{"compound": "hexagonal Lu-Cu compound LuCu₅", "space_group": "No. 191", "method": "PET-OMat-S (machine-learned potential)", "remark": "without LO-TO splitting", "highest zone-center phonon [cm-1]": 286}